Computed values

We ran EAM (force field) on the (100) surface of AgCu6 (space group Immm) (5.3 Å film) and found that its E_surf is 1.36 J m⁻².

We ran HSE06 hybrid DFT on the (100) face of CaCuP2 (space group #63) (film thickness 10.2 Å) (remark: doubtful: it includes the strain energy of another functional's geometry) and found that its E_surf is 0.90 J m⁻².

When the (110) face of Ta5W4Al (space group #123) (film thickness 9.2 Å) is calculated with EAM (force field), the E_surf is 2.04 J m⁻².

We ran DFT (PBEsol) on the (100) face of ZrRhCuSi2 (space group #119) (film thickness 3.7 Å) and found that its E_surf is 2.23 J m⁻².

We ran MACE-MPA-0 (machine-learned potential) on the (110) face of V2NiCu (space group #123) (film thickness 3.5 Å) and found that its E_surf is 2.06 J m⁻².

We ran PET-OMat-S (machine-learned potential) on the (100) face of TiMnSb (space group #129) (film thickness 8.1 Å) and found that its E_surf is 1.38 J m⁻².

We ran DFT (PBEsol) on the (110) face of Pt3Ag5 (space group #123) (film thickness 9.9 Å) and found that its E_surf is 1.50 J m⁻².

When the (10-10) face of hexagonal ZrO (space group #189) (film thickness 16.7 Å) is calculated with DFT (PBEsol), the E_surf is 2.38 J m⁻².

When the (101) face of ordered Ta0.2Nb0.8Ru (space group #83) (film thickness 11.2 Å) is calculated with DFT (PBEsol), the E_surf is 2.78 J m⁻².

When the (11-20) surface of Zr3C (space group R-3m) (9.7 Å film) is calculated with r²SCAN+D3(BJ)-ATM, the E_surf is 2.30 J m⁻².

When the (100) face of BaCu8P4 (space group #2) (film thickness 10.1 Å) is calculated with DFT-LDA (remark: doubtful: it includes the strain energy of another functional's geometry), the E_surf is 1.39 J m⁻².

When the (10-10) surface of Nb6FeAs2 (space group P-62m) (12.2 Å film) is calculated with SevenNet-0 (machine-learned potential), the E_surf is 1.48 J m⁻².

We ran rev-vdW-DF2 on the (100) face of Pd4Au4Ag (space group #139) (film thickness 4.2 Å) (remark: doubtful: it includes the strain energy of another functional's geometry) and found that its E_surf is 1.64 J m⁻².

We ran WC on the (010) face of Y2PdAuAl4 (space group #38) (film thickness 4.3 Å) (remark: doubtful: it includes the strain energy of another functional's geometry) and found that its E_surf is 1.62 J m⁻².

When the (010) face of Mg2Rh3Si (space group #65) (film thickness 12.7 Å) is calculated with r2SCAN meta-GGA, the E_surf is 1.91 J m⁻².

We ran r²SCAN+SOC on the (11-20) face of HfTaCN (space group #166) (film thickness 7.9 Å) (remark: doubtful: it includes the strain energy of another functional's geometry) and found that its E_surf is 3.15 J m⁻².

When the (110) surface of TaAu2Cu (space group P4/mmm) (4.1 Å film) is calculated with r2SCAN meta-GGA, the E_surf is 1.64 J m⁻².

When the (001) face of PbO2 (space group #62) (film thickness 11.3 Å) is calculated with DFT (PBEsol), the E_surf is 1.23 J m⁻².

When the (10-10) face of HfNiAl (space group #189) (film thickness 11.8 Å) is calculated with DFT (PBEsol), the E_surf is 2.43 J m⁻².

We ran HSE06 hybrid DFT on the (010) surface of Sr2ZnNBi (space group P21/m) (4.2 Å film) and found that its E_surf is 0.56 J m⁻².

When the (10-11) face of KRuO3 (space group #166) (film thickness 17.9 Å) is calculated with DFT (PBEsol), the E_surf is 0.47 J m⁻².

When the (010) face of ZrCoSi (space group #11) (film thickness 3.8 Å) is calculated with DFT (PBEsol), the E_surf is 2.47 J m⁻².

When the (100) surface of AgAlO2 (space group Pna21) (8.0 Å film) is calculated with HSE06 hybrid DFT, the E_surf is 1.11 J m⁻².

We ran r²SCAN+rVV10 on the (11-20) face of NaGeP (space group #186) (film thickness 10.9 Å) and found that its E_surf is 0.89 J m⁻².